DFT results

formula & system & functional & remark & Gibbs free energy of reaction at 25 °C with each gas at 1 bar [eV] & Gibbs free energy of reaction at 400 °C with each gas at 1 bar [eV] & Gibbs free energy of reaction at 900 °C with each gas at 1 bar [eV] \\
\hline
vitreous Zr$_2$Al$_2$O$_7$ & reaction Al-O + HCl → Al-Cl + H-O of one molecule with one Al-O bond, at one 1.83 Å bond picked for a low product, with the attacked Al bonded to 5 O, and the leaving O to 2 Al and 1 Zr at angles of 111° and 127° to the bond & r2SCAN+rVV10 & this method missed its lab check on reaction energies; a learned potential made the glass; other bonds change too; the search is unsure in glasses with a metal; the molecule splits at another bond first; the attacked bond doesn't fully break & 0.50 & 1.12 & 1.92 \\